Calculated properties

Compound, Space group, Case, Method, Remark, Lattice thermal conductivity at 200 K [W/(m K)], Lattice thermal conductivity at 400 K [W/(m K)], Lattice thermal conductivity at 600 K [W/(m K)]
3C-silicon carbide, "F-43m, No. 216", "Ge_Si, uncharged defects, concentration 1×10^20 cm^-3", PBEsol (partly with r2SCAN force constants) + T-matrix and Boltzmann transport, the same calculation in r2SCAN missed its lab check; may not be converged in the phonon mesh, 365, 186, 128
zinc-blende aluminum antimonide, -, "B_Al, uncharged defects, concentration 1×10^20 cm^-3", HSE06 (partly with r2SCAN force constants) + T-matrix and Boltzmann transport, the same calculation in r2SCAN missed its lab check, 52.4, 28.6, 19.6
diamond (carbon), -, "O_C, charge state -2, free-carrier scattering neglected, defect concentration 1 × 10²⁰ cm⁻³", r2SCAN + T-matrix and Boltzmann transport, this method missed its lab check on dopants that give free carriers, 1360, 513, 418
zinc-blende GaAs, F-43m, "I on As's site, charge +2, no free-carrier scattering, 1e20 defects/cm³", HSE06 (partly with r2SCAN force constants) + T-matrix and Boltzmann transport, the same calculation in r2SCAN missed its lab check on dopants that give free carriers; the defect's scattering is probably a little low, 33.3, 19.5, 13.9
rutile tin dioxide, "P4_2/mnm, No. 136", "Mo_Sn, defects of charge +2 at 1×10²⁰ cm⁻³, no scattering by free electrons or holes, mean over crystal directions", HSE06 (partly with r2SCAN force constants) + T-matrix and Boltzmann transport, the same calculation in r2SCAN missed its lab check on dopants that give free carriers; the defect's scattering is probably a little low; the change in the bonds probably reaches beyond the atoms calculated, 48.0, 25.3, 17.3
zinc-blende aluminum phosphide, -, "Ga_Al, uncharged defects, concentration 1×10^20 cm^-3", PBEsol (partly with r2SCAN force constants) + T-matrix and Boltzmann transport, the same calculation in r2SCAN missed its lab check, 79.1, 39.9, 26.7
zinc-blende indium arsenide, -, "S_As, charge state +1, free-carrier scattering neglected, defect concentration 1 × 10²⁰ cm⁻³", HSE06 (partly with r2SCAN force constants) + T-matrix and Boltzmann transport, the same calculation in r2SCAN missed its lab check on dopants that give free carriers; the defect's scattering is probably a little low, 35.5, 16.9, 10.5
sapphire (aluminum oxide), -, "Si_Al, defects of charge +1 at 1×10²⁰ cm⁻³, no scattering by free electrons or holes, mean over crystal directions", HSE06 (partly with r2SCAN force constants) + T-matrix and Boltzmann transport, the same calculation in r2SCAN missed its lab check on dopants that give free carriers; the defect's scattering is probably a little low, 68.4, 24.9, 15.9